Computed values

## amorphous oxide of Ga and Zn in the atomic ratio 2:1, O atom (neighbours Ga at 1.81 Å (which has 4 O), Zn at 1.89 Å (3 O), Zn at 1.96 Å (4 O); 3.1 Å from the defect) at an O vacancy (charge +1; the missing O was bonded to 2 Ga and 1 Zn; nearest metals Zn at 1.9 Å, Ga at 2.1 Å, Ga at 2.3 Å, Ga at 3.5 Å and Zn at 3.8 Å)
HSE06 on r2SCAN geometries results
remark: a learned potential made the glass; this form is never the stable one in HSE06
integrated s spin density within the atom's PAW sphere: 0.006 electrons
p contribution to the atom's net spin in its projector augmented-wave (PAW) sphere: 0.047 electrons

## near-interfacial V_O defect with one H atom added, a-HfO<sub>2</sub> on a-InGa<sub>3</sub>Zn<sub>2</sub>O<sub>8</sub>, 1.0 Å into the amorphous HfO2 from interface 1
DFT (r2SCAN) results
remark: one site in one model; includes a wider rearrangement of the stack; a lower structure may be missing; the passivant doesn't stay bonded at the defect; not checked against measurements
binding energy of H relative to a free H atom (positive if bound), Fermi level at the VBM of amorphous InGa<sub>3</sub>Zn<sub>2</sub>O<sub>8</sub>: 4.57 eV
H binding energy with E<sub>F</sub> at midgap of a-InGa<sub>3</sub>Zn<sub>2</sub>O<sub>8</sub> (free-atom reference, positive = bound): 3.72 eV
binding energy E<sub>b</sub> referenced to an isolated H atom, positive for a bound state, for the Fermi level at the conduction band minimum of amorphous InGa<sub>3</sub>Zn<sub>2</sub>O<sub>8</sub>: 2.86 eV

## rocksalt MgO, Mg monovacancy (V<sub>Mg</sub>), charge +1, spin 3/2, about C2v symmetry, nucleus: O with 5 Mg at 2.01 to 2.05 Å, 3.07 Å from the atom with the most spin
PBEsol on HSE06 geometries results
remark: HSE06, which gave the structure, may spread the hole too far
isotropic ¹⁷O HFCC: -1.22 MHz
axial component of the ¹⁷O hyperfine tensor, (A∥ − A<sub>iso</sub>)/2: 2.63 MHz
Voronoi atomic spin population ρ: 0.102 electrons

## CH<sub>3</sub>C(CH<sub>3</sub>)NH adsorbate on TaSi<sub>2</sub>(10-12), Si-terminated
detailed balance with unit sticking on r2SCAN+rVV10//rev-vdW-DF2 results
remark: the same calculation in rev-vdW-DF2 missed its lab check on binding energies
log10(k<sub>des</sub>/s⁻¹) at 200 °C: -0.4
log10(k<sub>des</sub>/s⁻¹) at 300 °C: 3.0
log10(k<sub>des</sub>/s⁻¹) at 400 °C: 5.3

## hexafluorobutadiene adsorbed on bare Ti(0001), coverage 0.84 per nm², intact
r2SCAN+rVV10 results
remark: this method missed its lab check; the slab's magnetism is unchecked; the slab's magnetism is probably much exaggerated; at best metastable, as a reacted form is lower in r2SCAN+rVV10
E<sub>ad</sub> (negative values indicate attraction to the surface): -0.50 eV

## 4H-SiC(0001), with one OH on each top Si atom, ordered monolayer of the silanetriol C8H20O3Si (O-H* + R-Si(OH)3 → O-Si(OH)2R* + H2O, R = octyl)
rev-vdW-DF2 results
remark: this kind of calculation missed its lab check; on the hexagonally stacked one of this polytype's two terraces; the silanes aren't cross-linked
surface coverage that minimizes the energy per molecule (out of 3.49, 4.07 and 4.88): 3.49 molecules/nm²

## atomic Ir adsorbed on Ir(211)
rev-vdW-DF2 results
q<sub>ads</sub> (Bader): -0.06 e
change in work function due to adsorption of one adsorbate per 1.09 nm²: -0.12 eV
largest harmonic frequency of the adsorbed species: 152 cm^-1

## a-InGaZnO (In:Ga:Zn = 3:1:2), In atom (bonded to 6 O at 2.07 to 2.40 Å), defect-free, quenched sample 6
LAK on r2SCAN geometries results
remark: such values missed their lab check, which had only other elements; a learned potential made the glass
¹¹⁵In NQCC (C_Q): 291 MHz

## an isolated pair of neutral Co and Te atoms, lowest electronic state found, relative to the separate atoms
scalar-relativistic ωB97M-V results
remark: not checked against measurements
E<sub>int</sub> at R = 2.2 Å: -2.011 eV

## gas-phase reaction C6H5NH2 + Si(OH)(OSiH3)3 → H2O + Si(OSiH3)3(NHC6H5), second reactant: a molecular model of a lone silanol; surface modeled: silica
transition-state theory with Eckart tunneling on ωB97M-V//ωB97X-D3(BJ) results
remark: not checked against measurements
log10 of the per-collision reaction probability at 100 °C in the high-pressure limit: -23.8
log10 of the per-collision reaction probability at 200 °C in the high-pressure limit: -20.6
log10 of the per-collision reaction probability at 300 °C in the high-pressure limit: -18.5
log10 of the per-collision reaction probability at 400 °C in the high-pressure limit: -17.0

## amorphous InGaZnO4 (cooled at 3 K/ps), O atom (bonded to 3 In and 1 Zn; 3.47 Å from the defect) at interstitial H (charge +1; as a hydroxyl; nearest metals Zn at 2.5 Å, In at 2.6 Å, Ga at 2.9 Å, Zn at 2.9 Å and Zn at 3.1 Å)
HSE06 on r2SCAN geometries results
remark: such values missed their lab check; a learned potential made the glass; includes a lasting rearrangement of the glass
C_Q (e²qQ/h) of ¹⁷O: -3.15 MHz

## hydroxylated m-ZrO<sub>2</sub>(-111) surface (4.5 bridging OH/nm²), reaction O-H* + HfCp2Cl2 → O-Hf(C5H5)Cl2* + CpH (HfCp2Cl2 = dichlorobis(cyclopentadienyl)hafnium), 1.33 nm² cell, gas at 10 Pa
transition-state theory on r2SCAN+rVV10 results
remark: this method missed its lab check on sticking probabilities; a higher saddle may lie on the way; a lower path may exist; includes a rearrangement of the surface; other bonds change too; with estimated vibrations
Arrhenius activation energy at 250 °C, relative to the adsorbed state: 1.09 eV
lg(A/s⁻¹) for the forward reaction of the adsorbed reactant, T = 250 °C: 12.3
log10 of the surface reaction rate constant relative to the adsorbed state, k in s⁻¹, T = 250 °C: 1.8

## SiBr<sub>2</sub>I<sub>2</sub>* → SiBrI<sub>2</sub>* + Br* on C49 TiSi<sub>2</sub>(021) (Si-terminated, a < c < b setting)
RPBE//rev-vdW-DF2 results
remark: the path may rise further; only an estimate, as no saddle converged; the reactant is unbound in this method, so this means little
barrier height from the adsorbed reactant to the transition state: 0.22 eV

## zincblende SiGe, F–O complex (F<sub>i</sub>–O<sub>i</sub>), an ordered alloy, charge -1, Cs symmetry, local vibrational mode: the 3rd highest of 7 found about its light atoms, mainly a stretch of Si-F
DFT (r2SCAN) results
remark: the defect has a further local mode, which wasn't calculated
mode frequency (harmonic): 460 cm^-1
harmonic vibrational frequency (64-site supercell, single k-point): 462 cm^-1
harmonic wavenumber after ¹⁶O → ¹⁸O isotopic substitution of the defect's oxygen: 459 cm^-1
harmonic frequency with one ²⁸Si atom 1.63 Å from the defect's O replaced by ³⁰Si: 456 cm^-1

## isolated system of one neutral gallium atom and one neutral iridium atom, lowest electronic state found, relative to the separate atoms
scalar-relativistic PBE0 results
remark: not checked against measurements
E<sub>int</sub> at R = 0.35 Å: 8259.7 eV
E<sub>int</sub> at R = 0.4 Å: 5619.8 eV
E<sub>int</sub> at R = 0.45 Å: 3956.4 eV
E<sub>int</sub> at R = 0.5 Å: 2842.1 eV
E<sub>int</sub> at R = 0.6 Å: 1488.0 eV
E<sub>int</sub> at R = 0.7 Å: 814.3 eV

## an adatom of Se on free-standing monolayer GaSe
rev-vdW-DF2 results
favored charge state with the Fermi energy at the gap centre: 0.00 e

## gaseous WOF2, name: difluorooxotungsten
r2SCAN-D4//ωB97X-D3(BJ) results
remark: not checked against measurements
vertical ionization energy: 9.12 eV
AIE: 8.98 eV
vertical electron affinity (VEA): 1.19 eV
AEA: 1.49 eV
negative-ion vertical detachment energy: 1.77 eV

## aqueous conversion of [TiO(OH)4]²⁻ (square pyramidal, singlet) to [Ti(OH)6]²⁻ (octahedral, singlet), balanced by liquid water
ωB97M-V/SMD//B3LYP-D4 with 12 explicit outer waters and a learned potential's vibrations results
remark: not checked against measurements; unsure by about 10 kJ/mol
ΔG° at 25 °C: 19.0 kJ mol⁻¹

## Mo (Im-3m, cubic), kink in a ledge lying along [001] on the (110) surface plane, unreconstructed, from the vicinal (10 5 -1) surface with kinks 7.8 Å apart and terraces 6.6 Å wide, mean over the Mo atoms with 10 neighbours within 3.25 Å
DFT (PBEsol) results
outward relaxation perpendicular to the vicinal surface relative to the bulk-terminated position: -0.06 Å
average bond length change relative to bulk: -1.8 %
centroid of the occupied d-projected DOS with respect to E<sub>F</sub>: -2.47 eV

## gas-phase reaction MoH2(EtCp)2 → Mo(EtCp)2 + H2
ωB97M-V//PBE0-D3(BJ) results
remark: not checked against measurements
Δ<sub>r</sub>H(298 K): 106.0 kJ mol⁻¹

## interstitial O in amorphous In-Zn oxide (In:Zn = 1:1), at a site where it rests at charge 0 as a peroxide ion, with O bonded to In at 2.19 Å, In at 2.23 Å, In at 2.30 Å, and O bonded to Zn at 1.99 Å, In at 2.27 Å
HISS results
remark: a learned potential made the glass; not checked against measurements, and a related check on crystals missed; a single hole may be bound too weakly; one site in one model; includes a lasting rearrangement of the glass
E<sub>c</sub> − ε(0/−): 0.63 eV
E<sub>c</sub> − ε(−/2−): 1.74 eV
ε(0/−) − E<sub>v</sub>: 2.12 eV
ε(−/2−) − E<sub>v</sub>: 1.02 eV

## monoclinic HfO2 (P21/c), Al on Hf's site next to interstitial F, charge -2, on the O site with 3 Hf at 2.04 to 2.14 Å, atom: F with 3 Hf at 2.14 to 2.49 Å, 7 O at 2.37 to 2.75 Å and 1 Al at 2.68 Å, part of the defect
DFT (r2SCAN) results
ground-state Bader charge of F: -0.79 e

## bixbyite In<sub>2</sub>O<sub>3</sub>, N–vacancy complex (N<sub>O</sub>–V<sub>In</sub>), charge +2, C1 symmetry, local vibrational mode: the 3rd highest of 3 found about its light atoms
DFT (r2SCAN) results
remark: its lab check passed, but had no case like this; the defect has a further local mode, which wasn't calculated
mode frequency (harmonic): 817 cm^-1
ν̃_harm (¹⁴N → ¹⁵N at the defect's N): 812 cm^-1

## Si-O bond cleavage in Si(OH)<sub>3</sub>-OB(OH)<sub>2</sub> (a borosilicate glass cluster model) by HF with H<sub>3</sub>O⁺ in aqueous solution, 3 further explicit waters, etchant at 1 mol/L, its parts already together, an alternative to the lowest path found, associative path
LC-ωPBE-D3(BJ)/SMD//B3LYP-D4 results
remark: this method missed its lab check
Gibbs free energy barrier at 25 °C (largest rise from the reactants or any preceding minimum): 65.4 kJ mol⁻¹

## a free-standing (100) film of 6 cation layers cut from θ (C2/m) Al2O3, indexed on a 11.8 × 2.9 × 5.6 Å cell, 2×1 cell, with 3 HF taken up on each face per 33 Å² cell
one-shot HSE06 on r2SCAN+rVV10 orbitals and geometries results
remark: not checked against measurements; some molecules are loosely bound and turn easily; sensitive to the arrangement of H; the k-mesh can miss a band edge
mean electron affinity χ of the two faces, referenced to the bulk conduction band minimum: 2.33 eV

## antipolar orthorhombic (Pbca) Hf0.5Zr0.5O2 with Al on 12.5% of the cation sites and F on 6.25% of the anion sites, stress-free, one quasi-random Hf14Zr14Al4O60F4 cell
HSE06 on r2SCAN+rVV10 geometries results
remark: not checked against measurements; a more distorted form of the stress-free polar phase is lower
ΔE relative to the polar Pca2_1 phase: 21.1 meV per formula unit

## (0001) surface of β-Si<sub>3</sub>N<sub>4</sub> covered with NH<sub>2</sub> (6.0 nm⁻²) and NH (6.0 nm⁻²), reaction N-SiH2(NEt2)* + NH2 → N-SiH(NEt2)* + NH3 (hydrogen abstraction by a radical; following N-H* + SiH2(NEt2)2 → N-SiH2(NEt2)* + HNEt2; the grafted Si is bonded to one NH of the surface), 1.50 nm² cell
RPBE//r2SCAN+rVV10 results
remark: not checked against measurements; no other adsorption site was searched
initial-state adsorption energy ΔE<sub>ads</sub> (negative if energetically favourable): -0.07 eV

## ZrSi2 (Cmcm), Ni on Si's site, the 4c Si site whose nearest neighbor is Si at 2.39 Å
RPBE results
remark: not checked against measurements
formation energy relative to the most stable Ni site in the extreme Zr-rich limit, where a native defect has zero formation energy: 0.00 eV
formation energy relative to the most stable Ni site in the extreme Si-rich limit, where a native defect has zero formation energy: 1.18 eV
relative formation energy of Ni (most stable site = 0) at chemical potentials midway between the two limits: 0.00 eV

## amorphous oxide of In and Ga in the atomic ratio 1:1, Ga atom (bonded to 6 O; 3.30 Å from the defect) at an O vacancy holding two H (charge +2; as one H on metal and a hydroxyl; the missing O was bonded to 1 In and 2 Ga; nearest metals Ga at 1.6 Å, In at 2.1 Å, Ga at 2.7 Å, Ga at 3.0 Å and In at 3.2 Å)
DFT (r2SCAN) results
remark: such values missed their lab check; a learned potential made the glass
quadrupole interaction constant C_Q of the ⁷¹Ga nucleus: -13.6 MHz
quadrupolar asymmetry: 0.51

## In-doped wurtzite AlN with In on 33.3% of cation sites, (0001) film at +3% biaxial strain, one quasi-random Al32In16N48 cell
DFT (LDA) results
remark: the same calculation in r2SCAN+rVV10 missed its lab check
thickness-extensional coupling factor squared, k_t²: 12.2 %

## an isolated pair of neutral Co and Re atoms, lowest electronic state found, positive if the Re end is positive
scalar-relativistic r2SCAN results
electric dipole moment at an internuclear distance of 0.3 Å: -1.02 D
electric dipole moment at an internuclear distance of 0.35 Å: -1.14 D
electric dipole moment at an internuclear distance of 0.4 Å: -0.67 D
electric dipole moment at an internuclear distance of 0.45 Å: -0.39 D
electric dipole moment at an internuclear distance of 0.5 Å: -0.26 D
electric dipole moment at an internuclear distance of 0.6 Å: 5.30 D

## otherwise unpassivated Si(001)-(2×1), reaction GaCl2* → GaCl* + Cl* (decomposition of an adsorbed fragment; the group's Cl moves to a surface Si atom that is three or more bonds from its site, and its Ga atom bonds to a surface Si atom that is two bonds from its site) at the two atoms of one dimer (Si-GaCl2 and Si-Cl), 2.36 nm² cell
RPBE//r2SCAN+rVV10 results
remark: r2SCAN+rVV10 missed its lab check on barriers; a lower path may exist; a state with two lone dangling bonds may have a lower, spin-polarized form; the reference surface isn't in its lowest form
activation energy referenced to an intermediate: 0.05 eV
ΔE‡_rev: 0.56 eV